DFT results

rev-vdW-DF2 run on LiSrBi in P4/nmm, Zn substituting for Li, 1 in 8 (remark: doubtful: it includes the strain energy of another functional's geometry) finished: substitution energy = 1.22 eV
mBEEF run on HfGe2BiO8, film, in (100) orientation,, thickness ≈ 10 Å, Se substituted for the outermost O (remark: doubtful) finished: density of states within about 0.2 eV of the Fermi level = 0.131 states/eV per atom
r2SCAN run on Y6RuIn2 in P31m, zirconium at the yttrium position (Zr_Y) (14-fold site), 1 in every 18 substituted finished: density of states within about 0.4 eV of the Fermi level = 1.099 states/eV per atom
vdW-DF2 run on Sc8CAs3S3 in R-3m finished: density of states within about 0.4 eV of the Fermi level = 0.562 states/eV per atom